Simulation summary

formula	space group	case	method	result	expt.
BaLaCuTiO6	#28	-	r²SCAN+U	ρ 6.55 g/cc; decomposition energy (negative if stable) 14 meV atom⁻¹	-
La6GeTe7	#4	-	r²SCAN+rVV10	ρ 6.73 g/cc; decomposition energy (negative if stable) 5 meV atom⁻¹; cohesive energy per atom 5.14 eV per atom	-
LuScO3	#73	-	r²SCAN	ρ 6.91 g/cc; decomposition energy (negative if stable) 16 meV atom⁻¹; cohesive energy per atom 7.22 eV per atom	-
Ni3Ge2Si	Pmmn	-	r²SCAN	ρ 7.79 g/cc; decomposition energy (negative if stable) 133 meV atom⁻¹; cohesive energy per atom 4.62 eV per atom; total density of states (TDOS) at E_F 0.29 per eV per atom	-
AgAl2O4	#11	-	PBEsol	ρ 4.98 g/cc	-
Ta6B4C5	#164	-	r²SCAN	ρ 12.68 g/cc; decomposition energy (negative if stable) 180 meV atom⁻¹; cohesive energy per atom 7.87 eV per atom; total density of states (TDOS) at E_F 0.16 per eV per atom	-
type-II clathrate Si	Fd-3m	-	r²SCAN	ρ 2.00 g/cc; decomposition energy (negative if stable) 82 meV atom⁻¹; cohesive energy per atom 4.59 eV per atom	Si (cubic, Fd-3m): density = 2.33 g/cm³ (298 K); Si (diamond structure, Fd-3m): cohesive energy = 4.63 eV per atom
Y3Sb5O12	I-43m	-	r²SCAN	ρ 5.65 g/cc; cohesive energy per atom 5.37 eV per atom	-
Rb2Pd3S4	#69	-	r²SCAN	ρ 4.56 g/cc; decomposition energy (negative if stable) -67 meV atom⁻¹; cohesive energy per atom 3.71 eV per atom	-
In2SnTe	#122	-	r²SCAN+rVV10	ρ 5.51 g/cc; decomposition energy (negative if stable) 21 meV atom⁻¹; cohesive energy per atom 3.02 eV per atom	-
Ag2HgSiO4	#82	-	r²SCAN	ρ 7.26 g/cc; decomposition energy (negative if stable) 83 meV atom⁻¹; cohesive energy per atom 3.98 eV per atom	-
YN	P63/mmc	-	r²SCAN	ρ 4.98 g/cc; decomposition energy (negative if stable) 105 meV atom⁻¹; cohesive energy per atom 6.31 eV per atom	YN (Fm-3m): density = 5.89 g/cm³ (X-ray density), cohesive energy = 1197 kJ/mol (heats of formation)
LiP3H2	Cc	-	r²SCAN	ρ 1.65 g/cc; decomposition energy (negative if stable) 36 meV atom⁻¹; cohesive energy per atom 2.96 eV per atom	-
KSc6Te6Se3	P-31m	-	r²SCAN+rVV10	ρ 4.48 g/cc; decomposition energy (negative if stable) 62 meV atom⁻¹; cohesive energy per atom 4.65 eV per atom; total density of states (TDOS) at E_F 0.28 per eV per atom	-
MgWSiN4	#146	-	r²SCAN	ρ 5.21 g/cc; decomposition energy (negative if stable) 113 meV atom⁻¹; cohesive energy per atom 5.72 eV per atom	-
W3ReGa2C	#227	-	PBEsol	ρ 15.78 g/cc; decomposition energy (negative if stable) 180 meV atom⁻¹; total density of states (TDOS) at E_F 0.70 per eV per atom	-
CdIn2SiP4	I-42m	-	r²SCAN+rVV10	ρ 4.42 g/cc; decomposition energy (negative if stable) 5 meV atom⁻¹; cohesive energy per atom 3.51 eV per atom	-
KSc2AsS2	#164	-	r²SCAN+rVV10	ρ 3.38 g/cc; decomposition energy (negative if stable) 6 meV atom⁻¹; cohesive energy per atom 5.00 eV per atom; total density of states (TDOS) at E_F 0.03 per eV per atom	-
Ca2SnS4	#55	-	r²SCAN+rVV10	ρ 3.44 g/cc; decomposition energy (negative if stable) 17 meV atom⁻¹; cohesive energy per atom 4.50 eV per atom	Ca2SnS4 (orthorhombic, Pnma): density = 2.9256 g/cm³ (calculated from X-ray cell)
Hf2SbN2	#12	-	r²SCAN	ρ 8.74 g/cc; decomposition energy (negative if stable) 102 meV atom⁻¹; cohesive energy per atom 6.40 eV per atom; total density of states (TDOS) at E_F 0.16 per eV per atom	-
Ta8Ni32Zn8C	R3m	no spin	r²SCAN	ρ 10.99 g/cc; cohesive energy per atom 4.90 eV per atom; total density of states (TDOS) at E_F 0.799 per eV per atom	-
ScZr2O2	#166	-	r²SCAN	ρ 6.13 g/cc; cohesive energy per atom 6.62 eV per atom; total density of states (TDOS) at E_F 0.361 per eV per atom	-
LaMo6Se6S2	#148	-	PBEsol	ρ 7.02 g/cc; total density of states (TDOS) at E_F 0.45 per eV per atom	-
HgSbTeF7	#2	-	r²SCAN+rVV10	ρ 5.75 g/cc; cohesive energy per atom 3.30 eV per atom	-
In15IrTaV15O64	P1	-	r²SCAN	ρ 6.04 g/cc; decomposition energy (negative if stable) 58 meV atom⁻¹; cohesive energy per atom 5.37 eV per atom	-
B6AsN4	P-3	-	r²SCAN	ρ 2.89 g/cc; decomposition energy (negative if stable) 129 meV atom⁻¹; cohesive energy per atom 6.28 eV per atom; total density of states (TDOS) at E_F 0.02 per eV per atom	-
Mg11Zn4TiS16	I4/mmm	-	r²SCAN	ρ 3.27 g/cc; decomposition energy (negative if stable) 103 meV atom⁻¹; cohesive energy per atom 3.79 eV per atom; total density of states (TDOS) at E_F 0.14 per eV per atom	-
MgMo2O7	#15	-	r²SCAN	ρ 2.63 g/cc; decomposition energy (negative if stable) 43 meV atom⁻¹; cohesive energy per atom 5.57 eV per atom	-
YCu2ScS4	#6	-	r²SCAN	ρ 4.22 g/cc; decomposition energy (negative if stable) 17 meV atom⁻¹; cohesive energy per atom 5.01 eV per atom	-
IrSbS	#29	-	r²SCAN+rVV10	ρ 10.34 g/cc; decomposition energy (negative if stable) -115 meV atom⁻¹; cohesive energy per atom 5.05 eV per atom	IrSbS (tolovkite, P213): density = 10.5 g/cm³ (calculated from X-ray cell)
Ni3GeTe2	#160	NM calculation	r²SCAN	ρ 7.38 g/cc; cohesive energy per atom 3.96 eV per atom; total density of states (TDOS) at E_F 0.512 per eV per atom	Ni3GeTe2 (hexagonal, P63/mmc): density = 7.89 g/cm³ (X-ray density)
MgGaAsSe	#31	-	PBEsol	ρ 4.21 g/cc; decomposition energy (negative if stable) 95 meV atom⁻¹	-